Computed values

According to r2SCAN+rVV10 with HSE06 band edges, the hexagonal BN(0001)/trigonal SnS2(0001) heterointerface has a valence band step from the substrate to the film of 0.826 eV and a conduction band step from the substrate to the film of 4.06 eV.

At the r2SCAN+rVV10 with HSE06 band edges level, the tetragonal Ba2SnO4(001)/cubic SrZrO3(100) heterointerface shows a valence band step from the substrate to the film of -0.256 eV and a conduction band step from the substrate to the film of -0.683 eV.

At the r2SCAN+rVV10 with HSE06 band edges level, the cubic CdSe(110)/cubic AlP(110) heterointerface shows a valence band step from the substrate to the film of 0.113 eV and a conduction band step from the substrate to the film of -0.762 eV.

According to r2SCAN+rVV10 with HSE06 band edges, Fm-3m BaS(100) on Fm-3m KCl(100) has a valence band step from the substrate to the film of 2.41 eV and a conduction band step from the substrate to the film of -1.11 eV.

At the r2SCAN+rVV10 with HSE06 band edges level, the tetragonal SrHCl(001)/hexagonal WSe2(0001) heterointerface shows a valence band step from the substrate to the film of -1.85 eV and a conduction band step from the substrate to the film of 1.77 eV.

At the r2SCAN+rVV10 with HSE06 band edges level, the tetragonal SnO(001)/monoclinic Bi2In4S9(001) heterointerface shows a valence band step from the substrate to the film of 1.15 eV and a conduction band step from the substrate to the film of -0.914 eV.

At the r2SCAN+rVV10 with HSE06 band edges level, the cubic NaBr(100)/cubic Si(100) heterointerface shows a valence band step from the substrate to the film of -2.92 eV and a conduction band step from the substrate to the film of 1.30 eV.

According to r2SCAN+rVV10 with HSE06 band edges, the yellow TlI(010)/tetragonal CuInSe2(101) heterointerface has a valence band step from the substrate to the film of -0.711 eV and a conduction band step from the substrate to the film of 0.798 eV.

According to r2SCAN+rVV10 with HSE06 band edges, P21 HfZrO4(10-2) [ferroelectric hafnia (210)] on Cmc21 Si2N2O(100), fit 3 has a valence band step from the substrate to the film of -0.725 eV and a conduction band step from the substrate to the film of -1.66 eV.

At the r2SCAN+rVV10 with HSE06 band edges level, Pnnm RuAs2(010) on P63mc BeO(10-10) shows a valence band step from the substrate to the film of 2.61 eV and a conduction band step from the substrate to the film of -5.99 eV.

According to r2SCAN+rVV10 with HSE06 band edges, Fddd Ag2SeO4(001) on P63/mmc MoTe2(0001) has a valence band step from the substrate to the film of -0.856 eV and a conduction band step from the substrate to the film of -0.0303 eV.

At the r2SCAN+rVV10 with HSE06 band edges level, the cubic AlP(110)/tetragonal AlInP2(112) [zincblende (110)] heterointerface shows a valence band step from the substrate to the film of -0.541 eV and a conduction band step from the substrate to the film of -0.463 eV.

According to r2SCAN+rVV10 with HSE06 band edges, the monoclinic BiO2(11-1)/tetragonal HgCdTe2(001) [zincblende (100)] heterointerface has a valence band step from the substrate to the film of -1.88 eV and a conduction band step from the substrate to the film of 0.00148 eV.

At the r2SCAN+rVV10 with HSE06 band edges level, the rhombohedral Al4C3(0001)/trigonal Ge2Sb2Te5(0001) heterointerface shows a valence band step from the substrate to the film of 0.0179 eV and a conduction band step from the substrate to the film of 1.83 eV.

According to r2SCAN+rVV10 with HSE06 band edges, the rhombohedral Sb2Te3(0001)/tetragonal Zr3GeO8(001) heterointerface has a valence band step from the substrate to the film of 3.76 eV and a conduction band step from the substrate to the film of -1.74 eV.

At the r2SCAN+rVV10 with HSE06 band edges level, P-4m2 AlInAs2(112) [zincblende (110)] on Ibam Ba2ZnAs2(110) shows a valence band step from the substrate to the film of -0.874 eV and a conduction band step from the substrate to the film of -0.592 eV.